When hexagonal intermetallic SrPtZn (#194) is calculated with SevenNet-l3i5 (machine-learned potential) (remark: without LO-TO splitting), the maximum zone-center phonon frequency (no LO-TO splitting) is 164 cm-1.
When monoclinic intermetallic V8Cr3W (#12) is calculated with r2SCAN, the volume per atom is 13.0 A^3/atom.